Computed values

compound & case & theory & length of the new Si-Si bond in the product [Å] & equilibrium length of the product's newly created Si-H bond [angstrom] \\
\hline
hydrogen-passivated silicon (110) surface & reaction GeH3SiH3(g) + H* → SiH3* + GeH4(g) (exchange with a surface group; the molecule's Si atom gives one of its own H atoms to the leaving group, and takes the surface's) at a surface Si atom, periodic cell with a 1.25 nm² cross section & r2SCAN+rVV10 & 2.36 & 1.48 \\